Computed values

GaSb (F-43m), in compression along [111], other stresses relaxed; r2SCAN (remark: on a k-mesh that may miss the band edges); calculated E_gap (compressive strain = 0%): 0.38 eV; calculated E_gap (compressive strain = 0.8%): 0.37 eV; calculated E_gap (compressive strain = 2%): 0.36 eV; calculated E_gap (compressive strain = 4%): 0.07 eV; calculated E_gap (compressive strain = 6%): 0.00 eV; calculated E_gap (compressive strain = 8%): 0.00 eV